First-principles data

amorphous SiO2 with 4.1 OH per nm², etch step (*O)3SiF + HCl(g) → (*O)2SiClF + *OH (HCl breaking the Si-O back bond), at a site where one Si atom starts bonded to F at 1.59, O at 1.60, O at 1.63, O at 1.63 Å, 1.45 nm² cell by rev-vdW-DF2//r2SCAN+rVV10 (remark: r2SCAN+rVV10 missed its lab check on barriers; one patch of a glass that a learned potential made; one site of one small amorphous model; the reference surface relaxed to a lower form; the surface is metastable, as it has a lower form) → activation barrier relative to the adsorbed state 1.39 eV, TS energy relative to separated reactants 0.97 eV, activation barrier in the reverse direction 1.43 eV
amorphous phase of In-Ga-Zn-O with 4:2:3 cation stoichiometry, O atom (of a hydroxyl; neighbours Zn at 2.09 Å (which has 5 O), In at 2.18 Å (6 O), In at 2.34 Å (6 O); H at 0.994 Å; 0.99 Å from the defect) at interstitial H (charge +1; as a hydroxyl; nearest metals Zn at 2.3 Å, In at 2.6 Å, In at 2.6 Å, Zn at 2.6 Å and In at 3.0 Å) by HSE06 on r2SCAN geometries (remark: such values missed their lab check; a learned potential made the glass; the structure isn't a minimum in HSE06; includes a lasting rearrangement of the glass) → ¹⁷O quadrupole coupling C_Q (eQV_zz/h) -4.64 MHz, quadrupolar asymmetry 0.33
unsupported (001) nanosheet comprising 4 cationic layers of m-HfO2 (P21/c), bare by r2SCAN+rVV10 (remark: not checked against measurements) → mean nearest-neighbor cation–anion distance in cation layer 1 from the surface (two-face average) 2.050 angstrom, mean nearest-neighbor cation–anion distance in cation layer 2 from the surface (two-face average) 2.106 angstrom
gas-phase electron-impact dissociative ionization InCl3(AsH3) + e⁻ → AsH3⁺ + InCl3 + 2e⁻ by r2SCAN-D4//ωB97X-D3(BJ) (remark: not checked against measurements) → thermodynamic threshold energy at 0 K 10.30 eV
the reaction CH2CHC* + O* → CHCHC* + OH* on Rh(111) by r2SCAN+rVV10//rev-vdW-DF2 (remark: not checked against measurements; the slab's lower magnetic state isn't used) → ΔE_rxn (species adsorbed separately) 0.20 eV
bare Co(0001) slab, Cl atom (in Cl2Si; bonded to Si) of reacted Si2Cl6 (split into Cl3Si2 (on Co) and 3 × Cl (on Co)), coverage 1.19 per nm² by r2SCAN ΔSCF on r2SCAN+rVV10 geometries (remark: its lab check passed, but had no case like this; other products may be lower) → Fermi-referenced Cl 2p3/2 XPS binding energy calibrated to a single measured peak 198.93 eV
orthorhombic ZrHfO4 [Cmmm, No. 65], Mg at the Zr position (MgZr) by DD-RSH-CAM → free-to-bound emission linewidth at 300 K (electron capture in charge state -1) 0.81 eV
native copper oxide modeled as Cu2O(100) with 5.6 bridging OH nm⁻², tricarbonyl(cycloheptatriene)molybdenum adsorbed, 1.43 nm² cell, gas at 10 Pa by transition-state theory on HSE06-D3(BJ)//r2SCAN+rVV10 (remark: not checked against measurements) → lg θ_eq for molecular adsorption at 250 °C, with no reactions considered -4.6